Computed values

According to r²SCAN+rVV10 with HSE06 band edges, C on the N site in zinc diazide (P2$_1$/c) (4e site (0.41, 0.57, 0.82), in equilibrium with the decomposition products of the host) has an energy of formation for net charge +1 with the electron chemical potential at the VBM of 2.02 eV, an energy of formation for net charge 0 with the electron chemical potential at the VBM of 1.09 eV and an energy of formation for net charge -1 with the electron chemical potential at the VBM of 2.60 eV.
At the r²SCAN with HSE06 band edges level, potassium substituting for barium (K_Ba) in BaSnSi3O9 (P-6c2, hexagonal) (growth conditions giving the lowest defect formation energy) (remark: further charges may be stable) shows an energy of formation for net charge 0 with the electron chemical potential at the VBM of 1.79 eV and an energy of formation for net charge -1 with the electron chemical potential at the VBM of 3.17 eV.
At the r²SCAN with HSE06 band edges level, a Ca self-interstitial in cotunnite-type calcium dihydride (at the chemical potential limit most favorable to the defect) shows an energy of formation for net charge +2 with the electron chemical potential at the VBM of -1.28 eV, an energy of formation for net charge +1 with the electron chemical potential at the VBM of 1.64 eV and an energy of formation for net charge 0 with the electron chemical potential at the VBM of 4.79 eV.
According to r²SCAN with HSE06 band edges, antisite Sr on the Ca sublattice in double perovskite Sr$_2$CaMoO$_6$ (at the chemical potential limit most favorable to the defect) (remark: further charges may be stable) has an energy of formation for net charge 0 with the electron chemical potential at the VBM of 0.34 eV.